Computed values

A Zn atom (bonded to 4 O at 1.86 to 2.12 Å) in non-crystalline Ga-Zn oxide of metal composition Ga:Zn = 1:2 (quenched sample no. 6, free of defects) was studied in HSE06 on r²SCAN geometries (remark: such values missed their lab check; a learned potential made the glass), where its ⁶⁷Zn quadrupole coupling constant (C_Q) equals -37.2 MHz. A Zn atom (bonded to 4 O; 3.80 Å from the defect) at interstitial H (charge +1; as a hydroxyl; nearest metals Zn at 2.4 Å, Zn at 2.6 Å, Zn at 3.1 Å, Ga at 3.1 Å and Zn at 3.1 Å) in non-crystalline Ga-Zn oxide of metal composition Ga:Zn = 1:5 was studied in r²SCAN (remark: such values missed their lab check; a learned potential made the glass), where its ⁶⁷Zn quadrupole coupling constant (C_Q) equals 16.3 MHz and its ηQ equals 0.49. Within LAK on r²SCAN geometries, a Zn atom (bonded to 4 O; 3.81 Å from the defect) at an O vacancy holding one H (charge -1; as H on metal; the missing O was bonded to 1 In and 3 Zn; nearest metals Zn at 1.6 Å, Zn at 1.9 Å, In at 2.1 Å, Zn at 2.5 Å and Zn at 3.1 Å) in non-crystalline In-Zn oxide of metal composition In:Zn = 1:5 (remark: such values missed their lab check; a learned potential made the glass; it may ionize in a larger cell; metals trap two of the electrons, and in HSE06 such forms are almost never as stable as charge +1) is found to have a ⁶⁷Zn quadrupole coupling constant (C_Q) of 27.1 MHz. Within r²SCAN, a Zn atom (bonded to 3 O and 1 H; to 4 O without the defect; 1.72 Å from the defect) at interstitial H (charge -1; as H on metal; nearest metals Zn at 1.7 Å, Zn at 1.7 Å, Zn at 3.2 Å, Ga at 3.3 Å and Ga at 3.3 Å) in non-crystalline Ga-Zn oxide of metal composition Ga:Zn = 1:1 (remark: such values missed their lab check; a learned potential made the glass; usually not the lowest form at this charge) is found to have a ⁶⁷Zn quadrupole coupling constant (C_Q) of -10.5 MHz and a ηQ of 0.35.